DFT results

With PBEsol, we obtain for the band of the antisymmetric C-H stretch of CH3 bonded to Si (6 modes per cell) at the reacting site after the step SiMe3(NMe2) → SiMe3* + NMe2* on bare α-quartz SiO2(0001), closed by siloxane bridges (1.4 nm² cell) (remark: not checked against measurements; the product may have lower forms; rough, from few k-points) an IR intensity per cell summed over both in-plane directions of 17 km/mol.